orthorhombic Co4Fe2Ge3Si (Pmm2) | PBEsol | magnetization M 0.50 Bohr magnetons per atom
tetragonal Fe3Ni2Pt (110) surface (P4/mmm), 7.3 Å thin film | PBEsol | magnetization M 1.67 Bohr magnetons per atom
Cl2Co2O4Sr3, (101) surface slab, approximately 8 Å thick, with Fe on the outermost Co sites | r2SCAN | magnetization M 0.55 Bohr magnetons per atom
Co3Fe2, (0001) surface slab, ≈10-Å-thick layer, film plane {111} in the underlying cubic frame, outermost Fe exchanged for Ru | PBEsol | magnetization M 0.75 Bohr magnetons per atom
trigonal Al2GdSi2 (P-3m1) | HSE06 | magnetization M 1.44 Bohr magnetons per atom
monoclinic BC3Co8 (C2/m) | HSE06 | magnetization M 0.69 Bohr magnetons per atom
Pu2Rh2In (P4/mbm) | r2SCAN | magnetization M 2.00 Bohr magnetons per atom
rhombohedral CoPd (0001) surface (R-3m), 8.4 Å thin film | HSE12s (remark: doubtful: the cells may be in different spin or electronic states, so their differences needn't come from the stated change) | magnetization M 1.20 Bohr magnetons per atom
cubic CrH6Rb3 (Fm-3m) | HISS | magnetization M 0.30 Bohr magnetons per atom
tetragonal MnSnTe4Tl2 (100) surface (I-42m), 12.6 Å thin film | optB88-vdW (remark: not the ground state) | magnetization M 0.62 Bohr magnetons per atom
SrCoTeO5 (C2/c), (010) surface, 9.4 Å film | HSE06 | magnetization M 0.38 Bohr magnetons per atom
hexagonal Al3CrLa2 (10-10) surface (P63/mmc), 14.8 Å thin film | HSE06 | magnetization M 0.55 Bohr magnetons per atom
CaCoO2 (Cmmm) | r²SCAN+rVV10 | magnetization M 0.75 Bohr magnetons per atom
orthorhombic S8SnVW2 (Imm2) | r²SCAN-L | magnetization M 0.10 Bohr magnetons per atom
triclinic O16TiV7 (P1) | BEEF-vdW | magnetization M 0.29 Bohr magnetons per atom
tetragonal CoGaMn (I4mm) | HSE06 | magnetization M 1.73 Bohr magnetons per atom